Simulation summary

ordered Cd₀.₈Zn₀.₂Se [R3m, rhombohedral] by optPBE-vdW → effective mass of electrons 0.06 mₑ
Ti₄NbN₄ [I4/m, tetragonal] by r2SCAN+SOC → N(E) within ~0.4 eV of EF 0.427 states/eV per atom
BaSrAu4 [P6/mmm], neutral Sr-on-Ba antisite, 24-atom cell by rMS-RPBEl → N(E) within ~0.4 eV of EF 0.345 states/eV per atom
LaAuSTe [R3̄m, rhombohedral], free-standing 2D crystal, 2L by HSE06+D3(BJ) (remark: doubtful) → theoretical band gap 0.33 eV
D023 MgAg₃, (100) facet, thickness t = 4.1 Å by HSE06 (remark: doubtful) → electron work function 4.15 eV
Sr2AuCu3Sn4 [P-4m2], neutral Sn vacancy (site 1 of 3), 30-atom cell, from the pure elements by PET-MAD-S 1.6 (machine-learned potential) → formation energy 1.39 eV
Pd2Si [Fm-3m], (110) surface, 12.0 Å film by PBEsol → N(E) within ~0.2 eV of EF 0.338 states/eV per atom
InGaNAs [Pmm2, orthorhombic], neutral In vacancy (V_In), 32 atoms per supercell by LDA → N(E) within ~0.4 eV of EF 0.133 states/eV per atom
Fe₃Ni₅ [R3m, rhombohedral] by r²SCAN → cell volume per atom 11.1 Å³ per atom
HfZr₂Cr₂N₅ [C2/m, monoclinic], (010) facet, thickness t = 8.9 Å by r²SCAN → surface energy σ 1.22 J/m^2
La₂Pd₄As₃P [P4̄m2, tetragonal], neutral antisite As on the Pd sublattice (As_Pd) (site 2 of 3), 40-atom host supercell, chemical potentials taken from the elemental phases by r2SCAN+D3(BJ)-ATM → formation energy 1.81 eV
Cd4HgSSe4 [Imm2], neutral Se interstitial, 30-atom cell, from the pure elements by r2SCAN+rVV10 → formation energy 1.39 eV
MgZn₅S₂Se₄ [Cm, monoclinic] by r²SCAN → heat of formation -0.99 eV per atom
Ti₄Zr₂Co₅Rh [I4/mmm, tetragonal] by MACE-MPA-0 (machine-learned potential) → Hill-averaged shear modulus GH 37.84 GPa, Young's modulus E in the Hill approximation 104.9 GPa, highest zone-center phonon frequency of the computed cell 273.7 cm^-1, ΔE_mix vs. P4/mmm Ti₂ZrCo₃ and P4/mmm Ti₂ZrRh₃ 3.362 meV per atom, Poisson's ratio from the Hill-averaged bulk and shear moduli 0.386, longitudinal sound speed in the polycrystalline material 5.250 km/s
Cd4ZnSeTe4 [Cm], neutral Te vacancy (site 1 of 4), 30-atom cell, from the pure elements by MACE-MPA-0 (machine-learned potential) → formation energy 2.55 eV
V₄PS₈ [F4̄3m, cubic], vanadium-site Cr (Cr_V), 1/8 substitution by BEEF-vdW → N(E) within ~0.4 eV of EF 0.528 states/eV per atom, spin polarization ratio near the Fermi energy -2.18 %, total spin magnetic moment of the cell 4.202 Bohr magnetons, largest single-site spin moment (m_max) 0.837 Bohr magnetons
TaTi₃Nb₁₀Pd₂ [Pmmm, orthorhombic] by PBEsol → N(E) within ~0.4 eV of EF 1.329 states/eV per atom, ΔE_mix vs. I4/mmm Ta₂Nb₅Pd and I4/mmm Ti₂Nb₅Pd 1.250 meV per atom
WMn₂Ga [Fm3̄m, cubic], (110) facet, thickness t = 4.1 Å by r²SCAN (remark: doubtful) → electron work function 4.46 eV
Y₆PtIn₂ [P6̄2m, hexagonal], Y-site Ta (Ta_Y) (14-fold site), 1/18 substitution by r2SCAN+SOC (remark: doubtful: it includes the strain energy of another functional's geometry) → substitution energy 1.41 eV
C40 niobium disilicide, (112̄0) facet, thickness t = 6.4 Å by PBEsol (remark: doubtful) → N(E) within ~0.2 eV of EF 0.457 states/eV per atom
TaPt [Cmcm], (010) surface, 10.4 Å film by PBEsol → N(E) within ~0.2 eV of EF 0.894 states/eV per atom
Zr₂Cu₂Si₂AsP [P4mm, tetragonal], neutral Cu self-interstitial (Cuᵢ), 32 atoms per supercell by r2SCAN-L → N(E) within ~0.4 eV of EF 0.232 states/eV per atom
Cd₃ZnS₃Se [Amm2, orthorhombic], neutral S vacancy (V_S) (next to 3 Cd and 1 Zn), 32 atoms per supercell by HSE06 → theoretical max. energy gap near EF 2.323 eV, theoretical electronic gap between occupied and empty levels 2.323 eV
Sc₈BiSbSe₆ [Cmmm, orthorhombic] by PBEsol → heat of formation -1.44 eV per atom
CoGaB₂O₆ [R3̄, rhombohedral] by DD-r2SCANH → theoretical max. energy gap near EF 5.196 eV, theoretical electronic gap between occupied and empty levels 5.196 eV
Ni4Al [Imma], (001) surface, 11.9 Å film by PBEsol → electron work function 4.40 eV
CsY2TlSe4 [P-6m2] by optPBE-vdW → theoretical smallest direct gap 2.288 eV
Ga₃Al₃Sb₂PAs₃ [Cm, monoclinic], (010) facet, thickness t = 18.4 Å by r²SCAN → E_vac − E_CBM 4.12 eV
BSe (boron monoselenide) [Fmm2, orthorhombic] by evGW0@r2SCAN → theoretical band gap 3.19 eV
Ni₃C (nickel carbide) [P6₃22, hexagonal] by r2SCAN+rVV10 (remark: doubtful: it includes the strain energy of another functional's geometry) → heat of formation 0.06 eV per atom; vs measured: Ni3C (R-3c): formation enthalpy = 9.2 kcal/mol (298 K)
Sn4GeS4Se6 [P3m1], Si substituting for Sn (site 2 of 4), 1 in 12 by HSE12s → theoretical max. energy gap near EF 0.683 eV, theoretical electronic gap between occupied and empty levels 0.683 eV
YSc₂ZrSb₂ [I4mm, tetragonal], Zr-site W (W_Zr), 1/5 substitution by PBEsol → substitution energy 3.25 eV